First-principles data

[MS2] monoclinic In4AsPSb2 (Pm) (remark: doubtful: it includes the strain energy of another functional's geometry): formation energy referenced to the Pmn21 phases of In2AsSb and In2PSb = 1.202 meV/atom